Simulation summary

Crystal & Space group & Functional & Result \\
\hline
Ti7W6O30 & P1 & r2SCAN+U & C11 168 GPa; C12 50.9 GPa; C13 46.4 GPa; C22 155 GPa; C23 49.2 GPa; C33 226 GPa \\
BiMoO4F & P21/c & DFT (r2SCAN) & C44 23.1 GPa; C55 34.7 GPa; C66 30.3 GPa; C15 0.8 GPa; C25 6.9 GPa; C35 -2.2 GPa \\